Calculated properties

According to PET-OMAD-S (machine-learned potential), Al8P3As5 (space group R3m) (+1% biaxial strain in the (0001) plane) has an energy relative to the unstrained cell of 2.174 meV/atom and a mean in-plane stress, positive in tension of 1.550 GPa.
According to PBE+D3(BJ), KI (space group Fm-3m) has a bulk modulus of 13 GPa. As measured, KI (Fm-3m) has a bulk modulus of 11.7 GPa (NaCl structure, 298 K, adiabatic).